First-principles data

compound  system  functional  result
fluorinated m-ZrO2(-111) slab with F coverage of 18.0 nm⁻²  recoil ejection of F from the surface, single trajectory, 8.559 eV given to the F on top of the slab (1 F-Zr bond to the surface), directed 25° off the outward normal along a random unobstructed azimuth, 1.33 nm² lateral cell, 0 K  r2SCAN molecular dynamics  atomic-sphere-projected spin magnetic moment of the fluorine at 6.96 fs into the trajectory 0.00 μB; atomic-sphere-projected spin magnetic moment of the fluorine at 13.69 fs into the trajectory 0.00 μB; atomic-sphere-projected spin magnetic moment of the fluorine at 22.81 fs into the trajectory 0.00 μB; atomic-sphere-projected spin magnetic moment of the fluorine at 34.98 fs into the trajectory 0.29 μB; atomic-sphere-projected spin magnetic moment of the fluorine at 48.66 fs into the trajectory 0.42 μB
initially bare MgO(100), then modified (O replaced by 2 F: 0.7 per nm²)  recoil ejection of F from the surface, kick along the outward normal to the F atom, which has 5 F-Mg bonds to the surface and lies 1.86 Å below the highest atom, 1.41 nm² cell at 0 K, one trajectory after a recoil of 15.3 eV  r2SCAN molecular dynamics  atomic-sphere-projected spin magnetic moment of the fluorine at 4.37 fs into the trajectory 0.00 μB; atomic-sphere-projected spin magnetic moment of the fluorine at 9.06 fs into the trajectory 0.00 μB; atomic-sphere-projected spin magnetic moment of the fluorine at 13.37 fs into the trajectory 0.00 μB; atomic-sphere-projected spin magnetic moment of the fluorine at 19.73 fs into the trajectory 0.00 μB; atomic-sphere-projected spin magnetic moment of the fluorine at 25.43 fs into the trajectory 0.00 μB; atomic-sphere-projected spin magnetic moment of the fluorine at 32.48 fs into the trajectory 0.00 μB